First-principles data

Compound, Symmetry, System, Functional, Result
AsBi3Nb3Ta, Pmm2, uniaxially strained by +2.4% along [010], HSE06, "near-Fermi-level density of states (DOS, window half-width ≈ 0.2 eV) 0.215 states/eV per atom; E(ε) − E(0) 4.314 meV atom⁻¹; stress along the uniaxial loading direction (positive for tension) 2.641 GPa"
AlLi2S3SeY, Pm, using the Li2YScSeS3 cell parameters, HSE06, calculated smallest valence-to-conduction band gap at the same k-point 2.532 eV